## gaseous FeH2, name: iron dihydride
ωB97M-V//ωB97X-D3(BJ) results
energy change of the cation on relaxation from the neutral geometry (with rearrangement): -2.54 eV
anion relaxation energy (E_relaxed − E_neutral geometry): 0.00 eV

## O vacancy with added H near the interface of HfO2/SiO2 on Si0.75Ge0.25(001) strained to Si, in a-SiO2, 0.1 Å from Si0.75Ge0.25/SiO2 interface 1 at the top Si0.75Ge0.25(001) surface
HSE06 hybrid DFT results
remark: one site in one model; not checked against measurements
E_pass (vs. H2 molecules, EF at Si0.75Ge0.25 midgap, exothermic if negative): 0.76 eV

## cyclo[C(CHCH3)CCHCHCH]* → cyclo[C(CCH3)CCHCHCH]* + H* on Ni/Si-terminated NiSi(111)
rev-vdW-DF2 results
remark: not checked against measurements
energy change of the surface reaction, each species adsorbed on its own: 0.19 eV

## clean Cu(111) surface, reaction Ru(tmm)(CO)3 → Ru(tmm)(CO)2* + CO* (Ru(tmm)(CO)3 = tricarbonyl(trimethylenemethane)ruthenium) at a full inhibitor layer of benzotriazole (bound by benzotriazole → C6H4N3* + ½ H2; 4.7 per nm²), less one molecule per cell,, supercell area of 1.48 nm²
r2SCAN+rVV10 results
remark: the inhibitors move aside, over an unknown barrier
QTAIM charge of the reacting Cu atom at the transition state: 0.15 e
QTAIM charge of the reacting Ru atom at the transition state: 0.70 e
QTAIM charge of the reacting C atom at the transition state: 0.71 e

## Ti(OiPr)4 adsorbed on hydroxylated monoclinic HfO2(-111), with 2.3 terminal OH and 2.3 bridging OH per nm², intact molecule, surface coverage 0.57 nm^-2
ωB97M-V//r2SCAN+rVV10 results
remark: not checked against measurements
adsorption energy E_ads (negative = exothermic): -3.58 eV

## O vacancy with added Cl near the interface of orthorhombic Hf0.5Zr0.5O2(100) on amorphous SiO2, located 0.3 Å inside the orthorhombic Hf0.5Zr0.5O2 layer from interface 1
r2SCAN meta-GGA results
remark: one site in one model; includes a wider rearrangement of the stack; not checked against measurements
passivation reaction energy (negative if exothermic) exchanging atoms with Cl2 molecules (Fermi level at mid-gap of orthorhombic Hf0.5Zr0.5O2): -1.15 eV
passivation reaction energy (negative if exothermic) from HCl, releasing 1/2 H2 (Fermi level at mid-gap of orthorhombic Hf0.5Zr0.5O2): -0.18 eV

## Cu(CH3) adsorbed on Al-terminated θ-CuAl2(001)
rev-vdW-DF2 results
q_ads (Bader): -0.79 e
adsorbate-induced work function change, one adsorbate per 1.46 nm²: 0.26 eV
upper end of the adsorbate's harmonic vibrational spectrum: 3019 cm⁻¹

## gallium zinc oxide (amorphous, 1 Ga per 1 Zn), O atom (bonded to 2 Ga and 2 Zn; 3.81 Å from the defect) at interstitial H (charge +1; as a hydroxyl; nearest metals Ga at 2.4 Å, Ga at 2.6 Å, Zn at 2.6 Å, Zn at 2.6 Å and Zn at 2.6 Å)
r2SCAN meta-GGA results
remark: such values missed their lab check; a learned potential made the glass; includes a lasting rearrangement of the glass
¹⁷O quadrupolar coupling constant C_Q: 2.60 MHz
EFG asymmetry parameter η: 0.41

## conversion of the ring species cyclo[CCHCH2CH2CHCH]* to cyclo[CCHCH2CHCHCH]* with release of H* onto Co(0001)
optB88-vdW//rev-vdW-DF2 results
remark: not checked against measurements
energy change of the surface reaction, each species adsorbed on its own: -0.22 eV

## reaction Ti(N(CH3)2)3Cp(g) + 1/2 [Al(N(CH3)2)3]2(g) + 15/2 H2(g) → TiAl(s) + 3 HN(CH3)2(g) + 3 CH3NCH2(g) + 5 CH4(g)
ωB97M-V with measured sublimation enthalpies and rev-vdW-DF2's formation energy of the solid results
remark: this method missed its lab check
ΔH(298 K) of reaction: 0.57 eV

## PSG with a 1:8 P:Si atomic ratio (modeled as Si32P4O74), reaction Si-O + HF → Si-F + H-O of one molecule with one Si-O bond, bond with min. ETS among those tested
r2SCAN on r2SCAN+rVV10 geometries results
remark: barely checked against measurements; the glass is a bond-switching model; probably about 0.2 eV too low, to judge by coupled cluster on molecules; the molecule may have easier ways to react
ΔE‡ relative to the molecule's lowest minimum beside the bond: 0.89 eV

## gas-phase reaction RhCp(CO)(PMe3) → RhCp(PMe3) + CO
a collision-limit estimate on r2SCAN-D4//PBE0-D3(BJ) results
remark: not checked against measurements; a ground state's spin is unsure
log10(k∞,max/s⁻¹) at 200 °C: -11.6
log10(k∞,max/s⁻¹) at 300 °C: -6.3
log10(k∞,max/s⁻¹) at 400 °C: -2.6